Calculated properties

r²SCAN run on tetragonal Ba2HBr2F [P4/nmm, tetragonal] finished: density = 4.93 g/cm³, energy above competing phases = 0 meV/atom, cohesive energy = 4.21 eV/atom
the RPA on the bulk modulus (on r2SCAN's orbitals) run on tetragonal CaBeAsF [P4/nmm, tetragonal] finished: bulk modulus by the RPA = 74 GPa